Formula & Space group & System & Functional & Remark & Result \\
\hline
otherwise clean GaP(110) & - & reaction C2H5* + H* → C2H6(g) (recombinative desorption) at two bonded surface atoms (Ga-C2H5 and P-H), 1.25 nm² surface cell & RPBE//r²SCAN+rVV10 & r2SCAN+rVV10 missed its lab check on barriers; a higher saddle may lie on the way & activation barrier 1.72 eV; reverse barrier (from the adsorbed products) 2.00 eV \\
OH-terminated amorphous InGaZnO$_{4}$ (6.9 OH nm⁻²) & - & band of the bend of OH bonded to Ga and Ti (the lower in wavenumber of 2 such; one mode per cell) at the reacting site after the step O-H* + TiCl4 → O-TiCl3* + HCl, 1.2 nm² supercell & rev-vdW-DF2 & not checked against measurements; one small patch, and a learned potential made the glass; the product may have lower forms & infrared intensity (per cell, field normal to the surface) 9.7 km/mol \\
amorphous ternary oxide containing gallium and zinc in a mole ratio of 5 to 1 & - & Ga atom (bonded to 4 O; 2.11 Å from the defect) at an O vacancy holding one H (charge +1; as H on metal; the missing O was bonded to 3 Ga; nearest metals Ga at 1.8 Å, Ga at 2.1 Å, Ga at 2.9 Å, Ga at 3.1 Å and Ga at 3.7 Å) & DFT (r2SCAN) & not checked against measurements; a learned potential made the glass; includes a lasting rearrangement of the glass; without the cell's charged background, about 0.2 eV higher per unit of positive charge; with the core hole its sign may differ & initial-state Ga 1s binding-energy shift (relative to its element's mean in the defect-free film) 0.23 eV; initial-state Ga 1s binding-energy shift (relative to the same atom without the defect) 0.41 eV \\
clean (0001)-oriented α-Al$_{2}$O$_{3}$ surface & - & B atom (in BCl2; bonded to 2 Cl, and to O of the surface) of the adsorbed product of the step BCl3 → BCl2* + Cl*, adsorbed at a surface density of 0.73 × 10¹⁴ per cm² & r²SCAN ΔSCF on r²SCAN+rVV10 geometries & not checked against measurements; the product may have lower forms; less sure, as electrons probably drifted into a level that the hole pulls down & core-level B 1s binding-energy shift (relative to B bonded to 3 Cl in gaseous BCl3) -0.28 eV; final-state (screening) part of the B 1s shift (relative to B bonded to 3 Cl in gaseous BCl3) -0.96 eV \\
α-quartz SiO2 & P3221 & S on O's site next to Sn on Si's site, net spin 0 μB at charge 0 and 1 μB at charge -1 & DD-r²SCAN & such values missed their lab check & relaxation energy (charge 0, from the geometry of charge -1) 2.00 eV; relaxation energy (charge -1, from the geometry of charge 0) 2.02 eV \\
isolated Sn adatom at a close-packed step edge of Ni(100) & - & - & r²SCAN+rVV10 & - & energy at the step's foot relative to the terrace -0.377 eV \\
first intermediate species in the splitting of the Si–N linkage of SiF$_{3}$–NHCH$_{3}$ (a molecular cluster model of SiCN) by H$_{3}$PO$_{4}$ attack in water & - & 3 further explicit waters, etchant at 1 mol/L, associative path; at this point: adduct & ωB97M-V/SMD//B3LYP-D4 & - & Si-N Wiberg bond order (bond to the leaving group) 0.76; intrinsic atomic orbital charge on the central Si 1.97 e; intrinsic atomic orbital charge on the leaving N -0.86 e; Si-O Wiberg bond order (new bond) 0.57 \\
BiSbTe$_{3}$ & P2/m, #10 & Zr$_{\mathrm{Sb}}$, atomically ordered alloy & DD-RSH-CAM + a hydrogenic model with r²SCAN's band mass & an unsure finite-size correction; spin-orbit coupling matters here, and is left out; less sure for a partly filled d or f shell; this method missed its lab check & transition level above valence band (+1/0) 0.47 eV; transition level below conduction band (+1/0) 0.00 eV \\
the reactant complex of the gas-phase abstraction Ti(CH3)Cl3 + O → Ti(CH2)Cl3 + OH & - & triplet & ωB97X-D3(BJ) & - & entropy at 298 K and 1 bar relative to the separated reactants -96.6 J/(mol K); Ti-O distance (additional bond between the two reactants) 1.80 Å; Ti-O Mayer bond order (additional bond between the two reactants) 1.18; total Hirshfeld charge on the first reactant's atoms 0.19 e; net spin population on the first reactant's atoms 1.11 \\
H_O (one H on an O site) in amorphous In-Sn-Zn oxide with In:Sn:Zn = 4:1:1 & - & site mean, E$_{F}$ set to the CBM, μ values = ½E(O$_{2}$) and ½E(H$_{2}$) & DFT (r2SCAN) & a learned potential made the glass; not checked against measurements & formation energy (charge +1) 2.55 eV \\
beta-Ga2O3 & C2/m & Ca on Ga's site next to Ti on Ga's site, charge +1, spin 1/2, on the Ga site with 6 O at a mean 2.00 Å and the Ga site with 6 O at a mean 2.00 Å, about C1 symmetry, nucleus: O with 2 Ga at 1.91 to 2.07 Å and 1 Ca at 2.30 Å, with the most spin & DD-PBE0 on HSE06 geometries & - & isotropic ¹⁷O hyperfine coupling a -56.4 MHz; axial ¹⁷O hyperfine coupling b (A∥ = a + 2b) -128 MHz; quadrupole coupling eQVzz/h of ¹⁷O -14.4 MHz; net spin on the atom (in its Voronoi cell) 0.862 electrons \\
H$_{2}$ on Ru(10$\bar{1}$5) precovered with 2.4 ethylbenzene molecules per nm² & - & 1.69 nm² cell, PhEt: ethylbenzene & RPBE//rev-vdW-DF2 & the same calculation in rev-vdW-DF2 missed its lab check on clean surfaces; an adsorbed state may be short-lived; it may split as it lands; the clean surface's cell may differ in width; it binds differently on the clean surface & change in adsorption energy from the clean surface (positive if weaker) 0.42 eV \\
2H-AlN & - & Sb$_{\mathrm{N}}$, charge +1, spin 1/2, about C3v symmetry, nucleus: Al with 4 N at 1.85 to 1.95 Å and 1 Al at 2.61 Å, 4.73 Å from the atom with the most spin, mean of 3 alike & DD-PBE0 on HSE06 geometries & the sign means little, as η is near 1 & quadrupole coupling eQVzz/h of ²⁷Al -7.28 MHz \\
(001) facet of monoclinic-phase HfO$_{2}$, fluorinated to 7.6 bridging F per nm² & - & surface Hf atom (bonded to 4 O, 2 F and H, and to B of the adsorbate; 1.0 Å below the adsorbate-free surface's top heavy atom) beside reacted B2H6 (rearranged), adsorbed at a surface density of 0.95 × 10¹⁴ per cm² & PBEsol ΔSCF on r²SCAN+rVV10 geometries & its lab check passed, but had no case like this; one of several forms of this termination; the surface is metastable, as it has a lower form; other products may be lower; less sure for a transition metal in a compound & core-level Hf 4f7/2 binding-energy shift (relative to the substrate's own line) 0.46 eV \\
bare Rh(111) & - & surface Rh atom (bonded to 9 Rh, and to O of the adsorbate; 0.1 Å above the adsorbate-free surface's top heavy atom) beside intact adsorbed tBuOH, coverage 1.01 per nm² & r²SCAN on r²SCAN+rVV10 geometries & - & Bader charge of Rh (ground state) 0.11 e; Bader charge of Rh (with the core hole, counting its charge) -0.01 e \\
clean RuAl(110) surface & - & ordered monolayer of the phosphonic acid C6H2F5O3P (R-PO(OH)2 → RPO3H* + ½ H2, R = pentafluorophenyl), 3.19 molecules per square nanometre, with 2 in the computational cell & rev-vdW-DF2 & not checked against measurements; r2SCAN+rVV10's magnetism here may be an artefact & reaction energy per molecule (from the uncoated surface and the gas, negative if favourable) -2.30 eV; reaction energy per area (from the uncoated surface and the gas, negative if favourable) -7.3 eV/nm²; work function of the uncoated surface 4.96 eV \\
cell of 16 CaO formula units in the NaCl structure with 1 Zn substituting for Ca & - & zero stress, Im-3m, pseudocubic axes a ≤ b ≤ c & DFT (LDA) & the same calculation in r2SCAN+rVV10 missed its lab check; functionals give different space groups & soft-mode frequency along a 46 cm-1; soft-mode frequency along b 46 cm-1; soft-mode frequency along c 46 cm-1; soft-mode share of the ionic permittivity along a 0.68; soft-mode share of the ionic permittivity along b 0.68; soft-mode share of the ionic permittivity along c 0.68 \\
Sb_3 cluster adsorbed on Al(111) & - & best structure from the search, no reaction with the substrate & r²SCAN+rVV10 & this method missed its lab check & binding energy per atom against isolated adatoms (positive if bound) -0.17 eV; energy to detach one atom as an isolated adatom -0.20 eV; binding energy per atom against free atoms (positive if bound) 3.09 eV \\
the gas-phase dissociative electron attachment e⁻ + Ti(NHtBu)(OMe)3 → Ti(OMe)3⁻ + NHtBu & - & - & r²SCAN-D4//ωB97X-D3(BJ) & not checked against measurements & thermochemical threshold energy at 0 K 3.37 eV \\
one Pb atom on a substrate-free 1T-HfSe$_{2}$ single layer with an isolated Se vacancy in the upper atomic plane of Se & - & - & RPBE on r²SCAN+rVV10 geometries & the same calculation in r2SCAN+rVV10 missed its lab check; may not be converged & energy relative to the free atom (at the transition state for passing through) 1.50 eV; energy relative to an adatom on the pristine sheet (at the transition state for passing through) 3.04 eV \\
Si-O hydrolysis step in acidic wet etching of low-k OSG (modeled by the Si(CH$_{3}$)$_{3}$-OH cluster) with aqueous H$_{3}$O⁺ & - & direct mechanism with no adduct intermediate, 3 additional explicit waters, etchant concentration 1 mol/L & LC-ωPBE-D3(BJ)/SMD//B3LYP-D4 & this method missed its lab check; a structure keeps a stray imaginary mode; probably too high, as the hydronium must stay beside the bond & Gibbs energy of the product complex relative to the separated reactants (25 °C) 27.1 kJ/mol \\
amorphous silicon oxycarbide with 9% C and no H (modelled as Si42C10O64) & - & reaction Si-C + H2S → Si-SH + H-C of one molecule with one Si-C bond, at one 1.88 Å bond picked as typical, with the attacked Si bonded to 2 O and 2 C, and the leaving C to 4 Si at angles of 87°, 109° and 139° to the bond & transition-state theory on r²SCAN+rVV10 & not checked against measurements; the glass is a bond-switching model; may be several orders of magnitude too high; no tunnelling or back reaction & log10 of the rate constant in s⁻¹ (once the molecule is beside the bond, 25 °C) -26.8; log10 of the rate per bond in s⁻¹ (in equilibrium with the gas at 1 bar, 25 °C) -27.0 \\
rearranged form of hydroxylated tetragonal SrTiO3(001), SrO-ended, with OH that bridge two Sr and lattice OH, after replacing 0.8 OH per nm² by Cl & - & reaction OH(surface) + 1/2 Cl2(g) → Cl(surface) + 1/2 O2(g) + 1/2 H2(g), 1.21 nm² cell & r²SCAN+rVV10 & not checked against measurements & mean reaction energy (from zero up to this coverage) 0.40 eV \\
CH$_{2}$C* → CH$_{2}$* + C* on Si-terminated tetragonal MoSi$_{2}$(112) & - & - & harmonic transition-state theory on RPBE//rev-vdW-DF2 & the surface itself rearranges; the saddle has no imaginary mode on a rigid slab & log10 of the forward rate constant in s⁻¹ (200 °C) -0.5; log10 of the forward rate constant in s⁻¹ (300 °C) 1.9; log10 of the forward rate constant in s⁻¹ (400 °C) 3.6; log10 of the backward rate constant in s⁻¹ (300 °C, per site at unit coverages) 8.5 \\